Compound, System, Functional, Remark, "Formation energy of the substitutional atom, bulk In and Ni references [eV]"
In at an Ni site in a-Ni50Zr50, averaged over sites, r²SCAN, not checked against measurements; a learned potential made the glass; only 2 sites gave a value, 1.02